Simulation summary

Task: estimate the r2SCAN meta-GGA result for Ca2Au6Ge3 [P-62m].
Answer: mean atomic volume 20.7 Å³/atom